A hydrogen atom occupying an oxygen lattice site (HO) (site 1 of 2) in scandium aluminate perovskite (#62) (1 in 24) was studied in DD-RSH-CAM, where its computed maximum bandgap in the neighbourhood of the Fermi energy equals 5.763 eV, its computed electronic gap between occupied and empty levels equals 2.336 eV, its total spin magnetic moment of the cell equals 1 μ_B and its highest spin magnetic moment among all atomic sites equals 0.527 μ_B.